Computed values

According to GGA-PBEsol, the (001) surface of CmAs in Fm-3m (8.7 Å film) has a magnetic moment per atom of 3.49 Bohr magnetons per atom. According to r²SCAN, Au1 Co1 K2 O4 in Amm2 has a magnetic moment per atom of 0.25 Bohr magnetons per atom. According to rSCAN, In2 Ti3 V1 in Amm2 (remark: doubtful) has a magnetic moment per atom of 0.05 Bohr magnetons per atom. At the HSE06+D3(BJ) level, Te8 Ti1 V1 Zr2 in C2/m shows a magnetic moment per atom of 0.14 Bohr magnetons per atom. At the HSE level, the Co3 Fe4 (100) surface in I4/mmm (5.6 Å thick) (remark: doubtful: the cells may be in different spin or electronic states, so their differences needn't come from the stated change) shows a magnetic moment per atom of 2.64 Bohr magnetons per atom. At the r²SCAN level, the Al2 Co2 Ni1 Pt1 (110) surface in P4mm (3.9 Å thick) shows a magnetic moment per atom of 0.63 Bohr magnetons per atom. At the GGA-PBEsol level, the Fe5 Sn1 (010) surface in C2/m (8.2 Å thick) shows a magnetic moment per atom of 2.03 Bohr magnetons per atom. At the HSE level, the (010) surface of RbCo3O6 in C2/m (16.8 Å film) shows a magnetic moment per atom of 0.30 Bohr magnetons per atom. According to GGA-PBEsol, the Co2 Fe3 Ni7 (001) surface in C2 (6.0 Å thick) has a magnetic moment per atom of 1.39 Bohr magnetons per atom. At the SCAN+rVV10 level, the (110) surface of Mn2CoSb in F-43m (6.3 Å film) shows a magnetic moment per atom of 2.21 Bohr magnetons per atom. According to r²SCAN, the In1 Pt2 Pu2 (100) surface in P4/mbm (11.3 Å thick) (remark: not the ground state) has a magnetic moment per atom of 2.10 Bohr magnetons per atom. At the GGA-PBEsol level, Co2 Cu3 Ni4 Pt1 in C2 shows a magnetic moment per atom of 0.52 Bohr magnetons per atom. According to r²SCAN, Np4AsP3 in Im-3m has a magnetic moment per atom of 1.98 Bohr magnetons per atom. According to r²SCAN, the Co1 Cu6 Ni1 (11$\bar{2}$0) surface in P3m1 (3.7 Å thick) has a magnetic moment per atom of 0.32 Bohr magnetons per atom. At the mBEEF level, Co1 Mg4 Ni1 Sc4 in Cmmm shows a magnetic moment per atom of 0.15 Bohr magnetons per atom. According to r²SCAN, the (001) surface of Ca2RhF8 in C2/m (8.5 Å film) has a magnetic moment per atom of 0.09 Bohr magnetons per atom. At the PBEsol+U level, the CmCl$_3$ (0001) surface in P6$_3$/m (10.3 Å thick) shows a magnetic moment per atom of 1.75 Bohr magnetons per atom. At the HSE level, the Fe3 Ni8 (001) surface in C2/m (8.6 Å thick) (remark: doubtful: the cells may be in different spin or electronic states, so their differences needn't come from the stated change) shows a magnetic moment per atom of 1.56 Bohr magnetons per atom. At the r²SCAN+rVV10 level, V2CoRu in P4/mmm shows a magnetic moment per atom of 0.67 Bohr magnetons per atom. At the r²SCAN level, Bi1 Fe2 O8 Sb1 in Immm (remark: not the ground state) shows a magnetic moment per atom of 0.83 Bohr magnetons per atom. According to HSE, the (010) surface of EuIrSn2 in Cmcm (16.5 Å film) has a magnetic moment per atom of 1.76 Bohr magnetons per atom. At the TM level, C2 Ni1 Pu1 in Amm2 shows a magnetic moment per atom of 1.34 Bohr magnetons per atom. At the r²SCAN level, the Al1 Co1 Mn2 (110) surface in P4mm (6.0 Å thick) (remark: doubtful: a reported test of magnetic order or of stability may not show what is said of it) shows a magnetic moment per atom of 2.19 Bohr magnetons per atom. At the r²SCAN+rVV10 level, RhCo in I41/amd shows a magnetic moment per atom of 1.49 Bohr magnetons per atom. At the DFT-LDA level, S1 Se3 Sn1 V1 in Pm shows a magnetic moment per atom of 0.13 Bohr magnetons per atom. According to HSE, the Co1 Ir2 (001) surface in I4/mmm (10.9 Å thick) has a magnetic moment per atom of 1.09 Bohr magnetons per atom. At the WC level, KMnVF6 in P312 shows a magnetic moment per atom of 0.78 Bohr magnetons per atom. At the HISS level, Nd1 S2 Tl1 in R$\bar{3}$m shows a magnetic moment per atom of 0.75 Bohr magnetons per atom. At the HSE level, Co5 Fe1 Pd2 in P3m1 (remark: doubtful: the cells may be in different spin or electronic states, so their differences needn't come from the stated change) shows a magnetic moment per atom of 1.64 Bohr magnetons per atom. According to TM, Cd1 Fe1 Ge2 O6 in C2/c has a magnetic moment per atom of 0.00 Bohr magnetons per atom. At the rVV10 level, VCrCl4I2 in C2/m (remark: not the ground state) shows a magnetic moment per atom of 0.62 Bohr magnetons per atom. At the TM level, Ba1 Ni1 O6 Sr1 U1 in F$\bar{4}$3m shows a magnetic moment per atom of 0.20 Bohr magnetons per atom.